In3B3PSb5 in Pmm2 by PBEsol -> density of states within about 0.4 eV of the Fermi level 0.342 states/eV per atom
Si7C6Ge in R3m, under 2 GPa by LDA (remark: doubtful: the average over energy may be far from the value at the Fermi level itself, and can even change the other way) -> density of states within about 0.4 eV of the Fermi level 0.122 states/eV per atom
Y5ScIr3Pd3 in Imm2 by r2SCAN+SOC -> density of states within about 0.4 eV of the Fermi level 0.475 states/eV per atom
LaCu7O12 in Im-3 by revTPSS -> density of states within about 0.4 eV of the Fermi level 0.419 states/eV per atom
HfTi2PdNi3P4 in Pm, -2% biaxial strain in the (001) plane by SCAN -> density of states within about 0.4 eV of the Fermi level 0.323 states/eV per atom
Hf5VC6 in C2/m by optB88-vdW -> density of states within about 0.4 eV of the Fermi level 0.279 states/eV per atom
MgTa5O12 in C2 by PBEsol -> density of states within about 0.4 eV of the Fermi level 0.180 states/eV per atom
Sr6TaO8 in Fm-3m, -3% (001) biaxial strain, out-of-plane dimension fixed by r²SCAN -> density of states within about 0.4 eV of the Fermi level 0.317 states/eV per atom, energy relative to the unstrained cell 21.51 meV/atom, mean in-plane stress, positive in tension -6.493 GPa
Ta2Mo2S7Te in P3m1 by SCAN+rVV10 -> density of states within about 0.4 eV of the Fermi level 0.353 states/eV per atom
MgCd3Ta2Pd18 in I4mm by PBEsol -> density of states within about 0.4 eV of the Fermi level 0.708 states/eV per atom
Nb11W in Immm, -1.5% uniaxial strain along [010] by r²SCAN -> density of states within about 0.4 eV of the Fermi level 1.263 states/eV per atom, energy relative to the unstrained cell 0.708 meV/atom, uniaxial stress, positive in tension -0.655 GPa
Cu3Ag6In2 in C2/m by PBEsol -> density of states within about 0.4 eV of the Fermi level 0.289 states/eV per atom
Ca3NbFe2S9 in P-3m1 by mBEEF -> density of states within about 0.4 eV of the Fermi level 0.373 states/eV per atom, spin polarisation near the Fermi level -33.07 %, largest spin moment on one atom 3.260 μB
TiNiCo6 in P4/mmm, P4/mmm atomic arrangement with 67% mixed pairs by PBEsol -> density of states within about 0.4 eV of the Fermi level 1.201 states/eV per atom, spin polarisation near the Fermi level -55.51 %, largest spin moment on one atom 1.337 μB, magnetocrystalline anisotropy (positive for an easy axis) 0.003 meV/atom, magnetocrystalline anisotropy per volume (positive for an easy axis) 0.042 MJ/m³, orbital moment of the most magnetic element 0.062 μB
Ge10SiC in Cm, under 4 GPa by r2SCAN+SOC -> density of states within about 0.4 eV of the Fermi level 0.076 states/eV per atom
TiMoSeTe3 in P-6m2, constrained to the NbMoSeTe3 lattice by LDA -> density of states within about 0.4 eV of the Fermi level 0.518 states/eV per atom
Hf4CoGa in P4/mcc by PBEsol -> density of states within about 0.4 eV of the Fermi level 1.154 states/eV per atom
LiAgCu4Ga2S8 in Amm2, under 10 GPa by r²SCAN -> density of states within about 0.4 eV of the Fermi level 0.559 states/eV per atom
TaNbBiO7F in Amm2 by rMS-RPBEl -> density of states within about 0.4 eV of the Fermi level 0.150 states/eV per atom
TiCuPd in P6/mmm, constrained to the TiCuAu lattice by TM -> density of states within about 0.4 eV of the Fermi level 1.035 states/eV per atom
V2Se3Te in P-6m2 by PBEsol -> density of states within about 0.4 eV of the Fermi level 0.562 states/eV per atom, spin polarisation near the Fermi level -22.43 %, largest spin moment on one atom 0.847 μB
YRu4Si6 in I-42m by MS-B86bl -> density of states within about 0.4 eV of the Fermi level 0.372 states/eV per atom
TaNbC2 in C2/m, C2/m-type ordering by LDA -> density of states within about 0.4 eV of the Fermi level 0.346 states/eV per atom
Ba2CuFeO3S in P4/nmm by r²SCAN -> density of states within about 0.4 eV of the Fermi level 0.170 states/eV per atom, spin polarisation near the Fermi level -28.60 %, largest spin moment on one atom 3.982 μB